Calculations on the H$_\text{i}^{0}$ defect in Co$_{6}$IrNi (P-6m2) (24-atom cell, from the pure elements) with r²SCAN yield a formation energy E$_{f}$ of 0.22 eV. Calculations on a neutral Te vacancy in NpSbTe (P4/nmm) (24-atom cell, from the pure elements) with SevenNet-0 (machine-learned potential) yield a formation energy E$_{f}$ of 2.35 eV.